Calculated properties

protonolysis reaction Al(CH3)2Cl + (CH3)2NNH2 → Al(CH3N(CH3)NH)(CH3)Cl + CH4 in the gas phase by r2SCAN-D4//ωB97X-D3(BJ) -> molar reaction enthalpy Δ_rH at T = 298 K -116.0 kJ/mol
gas-phase protonolysis CpIn + PH3 → In(PH2) + CpH by PBE0-D3(BJ)//ωB97X-D3(BJ) -> molar reaction enthalpy Δ_rH at T = 298 K 97.7 kJ/mol
gas-phase reaction IrHF5 + H2 → IrH2F4 + HF by PBE0-D3(BJ)//ωB97X-D3(BJ) (remark: the same calculation in ωB97M-V missed its lab check on transition metals' reaction enthalpies; a species has a lower, rearranged form; strong spin-orbit coupling is left out) -> molar reaction enthalpy Δ_rH at T = 298 K -143.5 kJ/mol
gas-phase reaction GeH4 + CH3SH → GeH3SCH3 + H2 by PBE0-D3(BJ)//ωB97X-D3(BJ) -> molar reaction enthalpy Δ_rH at T = 298 K -28.7 kJ/mol
gas-phase protolysis Hf(N(CH3)2)3Cp + HCl → Hf(N(CH3)2)2CpCl + HN(CH3)2 by r2SCAN-D4//ωB97X-D3(BJ) (remark: the same calculation in ωB97M-V missed its lab check on transition metals' reaction enthalpies) -> molar reaction enthalpy Δ_rH at T = 298 K -116.5 kJ/mol
the gas-phase abstraction Rh(MeCp)(chd) + CH3 → Rh(cyclo[CH2CHCHCHCHCH])(MeCp) + CH4, chd: 1,3-cyclohexadiene by r2SCAN-D4//ωB97X-D3(BJ) (remark: the same calculation in ωB97M-V missed its lab check on transition metals' reaction enthalpies) -> molar reaction enthalpy Δ_rH at T = 298 K -85.5 kJ/mol
metathesis reaction HfF4 + SiCl(CH3)3 → HfClF3 + SiF(CH3)3 in the gas phase by PBE0-D3(BJ)//ωB97X-D3(BJ) (remark: not checked against measurements) -> molar reaction enthalpy Δ_rH at T = 298 K -15.0 kJ/mol
the gas-phase protolysis Mo((CH3)3CN)2(N(CH3)2)2 + H2O2 → Mo((CH3)3CN)2(N(CH3)2)(OOH) + HN(CH3)2 by PBE0-D3(BJ)//ωB97X-D3(BJ) (remark: the same calculation in ωB97M-V missed its lab check on transition metals' reaction enthalpies) -> molar reaction enthalpy Δ_rH at T = 298 K -30.6 kJ/mol
gas-phase protolysis Mo(N(CH3)2)4 + CH3CH(CH3)OH → Mo(CH3CH(CH3)O)(N(CH3)2)3 + HN(CH3)2 by PBE0-D3(BJ)//ωB97X-D3(BJ) (remark: the same calculation in ωB97M-V missed its lab check on transition metals' reaction enthalpies) -> molar reaction enthalpy Δ_rH at T = 298 K -17.5 kJ/mol
gas-phase reaction WCl2I3 + HI → WClI4 + HCl by PW6B95-D3(BJ)//ωB97X-D3(BJ) (remark: the same calculation in ωB97M-V missed its lab check on transition metals' reaction enthalpies; strong spin-orbit coupling is left out) -> molar reaction enthalpy Δ_rH at T = 298 K -1.7 kJ/mol
the gas-phase ligand exchange Ni(dmap)2 + SiH(CH3)3 → NiH(dmap) + Si(CH3)3(OCH(CH2N(CH3)2)(CH3)), dmap: 1-dimethylamino-2-propoxide by r2SCAN-D4//ωB97X-D3(BJ) (remark: not checked against measurements) -> molar reaction enthalpy Δ_rH at T = 298 K 82.0 kJ/mol
protonolysis reaction ZrF4 + CH3CH(CH3)OH → Zr(CH3CH(CH3)O)F3 + HF in the gas phase by PBE0-D3(BJ)//ωB97X-D3(BJ) (remark: the same calculation in ωB97M-V missed its lab check on transition metals' reaction enthalpies) -> molar reaction enthalpy Δ_rH at T = 298 K 23.6 kJ/mol
vapor-phase exchange reaction [Ir(hfac)(CO)2] + Al(CH3)3 → Ir(CH3)(CO)2 + [Al(hfac)(CH3)2], hfac: hexafluoroacetylacetonate by PBE0-D3(BJ)//ωB97X-D3(BJ) (remark: not checked against measurements) -> molar reaction enthalpy Δ_rH at T = 298 K -17.7 kJ/mol
gas-phase oxidative addition Mo(EtCp)2 + CH4 → MoH(EtCp)2(CH3) by r2SCAN-D4//ωB97X-D3(BJ) (remark: the same calculation in ωB97M-V missed its lab check on transition metals' reaction enthalpies) -> molar reaction enthalpy Δ_rH at T = 298 K -22.6 kJ/mol
gas-phase reaction BCl2CH3 + HCl → BCl3 + CH4 by CCSD(T)//ωB97X-D3(BJ) -> molar reaction enthalpy Δ_rH at T = 298 K -59.6 kJ/mol
vapor-phase protolysis SiH3N(CH3)2 + CH3SH -> SiH2(N(CH3)2)(SCH3) + H2 by CCSD(T)//ωB97X-D3(BJ) -> molar reaction enthalpy Δ_rH at T = 298 K -57.5 kJ/mol
vapour-phase ligand metathesis Ru(CH2CHCH2)2(1,5-C8H12) + AlCl3 → Ru(CH2CHCH2)Cl(1,5-C8H12) + Al(CH2CHCH2)Cl2, cod: 1,5-cyclooctadiene by PW6B95-D3(BJ)//ωB97X-D3(BJ) (remark: not checked against measurements) -> molar reaction enthalpy Δ_rH at T = 298 K 118.8 kJ/mol
the gas-phase protolysis SiH(N(CH3)2)3 + HI → SiHI(N(CH3)2)2 + HN(CH3)2 by PW6B95-D3(BJ)//ωB97X-D3(BJ) -> molar reaction enthalpy Δ_rH at T = 298 K -28.3 kJ/mol
the gas-phase protolysis SnCl2 + PH3 → Sn(PH2)Cl + HCl by r2SCAN-D4//ωB97X-D3(BJ) -> molar reaction enthalpy Δ_rH at T = 298 K 92.2 kJ/mol
the gas-phase oxidative addition Rh(acac) + HF → RhH(acac)F, acac: acetylacetonate by CCSD(T)//ωB97X-D3(BJ) (remark: the same calculation in ωB97M-V missed its lab check on transition metals' reaction enthalpies; a ground state's spin is unsure) -> molar reaction enthalpy Δ_rH at T = 298 K -94.8 kJ/mol
gas-phase protolysis Ir(EtCp)(CO)2 + HCOOH → Ir(HCOO)(CO)2 + EtCpH, EtCpH: 1-ethylcyclopentadiene by PBE0-D3(BJ)//ωB97X-D3(BJ) (remark: the same calculation in ωB97M-V missed its lab check on transition metals' reaction enthalpies) -> molar reaction enthalpy Δ_rH at T = 298 K 73.3 kJ/mol
gas-phase reaction Mo(OH)3Cl2 + H2O → Mo(OH)4Cl + HCl by PBE0-D3(BJ)//ωB97X-D3(BJ) (remark: the same calculation in ωB97M-V missed its lab check on transition metals' reaction enthalpies) -> molar reaction enthalpy Δ_rH at T = 298 K 16.5 kJ/mol
gas-phase reaction ReF6 + N2H4 → Re(NH2NH)F5 + HF by ωB97M-V//ωB97X-D3(BJ) (remark: this method missed its lab check on transition metals' reaction enthalpies; spin-contaminated; strong spin-orbit coupling is left out) -> molar reaction enthalpy Δ_rH at T = 298 K -91.5 kJ/mol, ΔG_rxn (100 °C, 1 bar) -91.1 kJ/mol, ΔG_rxn (200 °C, 1 bar) -91.3 kJ/mol, ΔG_rxn (300 °C, 1 bar) -91.8 kJ/mol, ΔG_rxn (400 °C, 1 bar) -92.5 kJ/mol
the gas-phase silylation NbH3Cp2 + SiH4 → NbH3(SiH3)Cp + CpH by PW6B95-D3(BJ)//ωB97X-D3(BJ) (remark: not checked against measurements) -> molar reaction enthalpy Δ_rH at T = 298 K 279.1 kJ/mol